DFT results

[DFT (r2SCAN)] Am7O12 [R-3]: total DOS at the Fermi energy calculated with SOC = 0.55 per eV per atom